Formula; Space group; System; Method; Remark; Result
tetragonal ordered CdTe₀.₈Se₀.₂; I4̄; neutral Cd-site vacancy; r²SCAN+rVV10; -; vacancy-induced Δμ_tot 0.00 Bohr magnetons
ScNiSi; Pnma; (101) surface; r²SCAN; on (101), S next to Ni and Sc, H to Ni; r2SCAN final-state (FS) energy of H₂S split into neighbouring adsorbates -1.95 eV
Ca7Zr8Sn(BO3)16; R-3; -; PBE0; -; atomic volume 11.5 Å³ per atom
zinc-blende BP; F-43m; Mn on B's site; r²SCAN, against HSE06's band edges; -; "E_C − E_D 1.55 eV; acceptor charge transition level referenced to the VBM 1.78 eV; ionisation energy of the defect's deepest level with respect to the closer band edge 0.41 eV"